{"formula": "CH3C(CH)NH adspecies on the Si termination of CoSi2(111)", "xc": "rev-vdW-DF2", "remark": "this method missed its lab check", "ΔE_form with CH4, NH3 and H2 gases as the energy reference [eV]": 2.09}
{"formula": "an interstitial N2 molecule in amorphous InGaZnO4", "case": "at a site beside a void where it rests at charge 0 as an N2 molecule, with N bonded to no metal, and N bonded to no metal, Fermi level at the conduction band minimum, against N2 gas", "xc": "HISS", "remark": "a learned potential made the glass; not checked against measurements; without dispersion; one site in one model", "E_f (q = 0) [eV]": 0.78}
{"formula": "HCO adsorbed on F-precovered Mo(110) with 7.1 F atoms per nm²", "case": "1.12 nm² cell", "xc": "RPBE//rev-vdW-DF2", "remark": "the same calculation in rev-vdW-DF2 missed its lab check on clean surfaces; the layer rearranges into a higher form than its reference, and a lower one may exist", "ΔE_form with CH4, H2O and H2 gases as the energy reference [eV]": 1.61, "change in adsorbate binding energy from the clean surface (positive = weakened, negative = strengthened) [eV]": 0.65}
{"formula": "Rh(cod)Cp adsorbed on Rh(111) precovered with 7.6 O per nm²", "case": "1.57 nm² cell, cod: 1,5-cyclooctadiene", "xc": "optB88-vdW//rev-vdW-DF2", "remark": "the same calculation in rev-vdW-DF2 missed its lab check on clean surfaces; the search may have missed a lower arrangement of the layer", "formation energy (against Rh(cod)Cp(g)) [eV]": -1.46, "change in adsorbate binding energy from the clean surface (positive = weakened, negative = strengthened) [eV]": 0.04}
{"formula": "Ru(CO)2 on CO/Ru(0001) at a precoverage of 7.9 CO/nm²", "case": "1.02 nm² cell", "xc": "RPBE//rev-vdW-DF2", "remark": "the same calculation in rev-vdW-DF2 missed its lab check on clean surfaces; an adsorbed state may be short-lived", "E_form using solid Ru and CH4, H2O and H2 gases as references [eV]": 5.11, "change in adsorbate binding energy from the clean surface (positive = weakened, negative = strengthened) [eV]": 1.28}
{"formula": "surface-bound MoO(OH)Cl2 on (10-11)-oriented hexagonal MoSi2 with silicon termination", "xc": "optB88-vdW//rev-vdW-DF2", "remark": "the same calculation in rev-vdW-DF2 missed its lab check; some starts fell apart, so it may be short-lived", "E_form using solid Mo and HCl, H2O and H2 gases as references [eV]": -3.87}
{"formula": "Al/Ir-terminated IrAl(110) with adsorbed AlH2", "xc": "RPBE//rev-vdW-DF2", "remark": "the same calculation in rev-vdW-DF2 missed its lab check; a bond is so stretched that an adsorbate may be little more than its pieces", "ΔEf vs. Al(s) and H2(g) [eV]": -1.66}
{"formula": "fluorine substituting for oxygen in amorphous indium gallium zinc oxide (In:Ga:Zn = 2:1:2)", "case": "at an O site originally bonded to Zn at 2.03 Å, Zn at 2.08 Å, In at 2.11 Å, In at 2.25 Å, Fermi level at the conduction band minimum, against ½F2 and ½O2", "xc": "HSE06 (relaxed in HSE06)", "remark": "a learned potential made the glass; not checked against measurements; one site in one model; the glass itself moved as HSE06 relaxed it", "E_f (q = -1) [eV]": 0.09}